{"compound": "ZrTlLiF6", "space_group": "P312", "system": "in the LiTlTiF6 lattice", "method": "r²SCAN", "mean nearest-neighbour distance [angstrom]": 2.060, "⟨dNN⟩ (Zr site, 6-fold coordination) [angstrom]": 2.007}
{"compound": "Y4AsBiSb2", "space_group": "Cmmm", "system": "(001) plane strained biaxially by -3.6%, remaining dimensions unchanged", "method": "r²SCAN", "remark": "without LO-TO splitting", "highest optical phonon frequency at Γ [cm⁻¹]": 217}